First-principles data

At the PBE+D3(BJ) level, an arsenic dopant on a sulfur site in Al$_2$SeS [P-6m2, #187] (1 in 18) shows a M$_{tot}$ per cell of 1 μB and a largest atomic spin magnetic moment of 0.139 μB.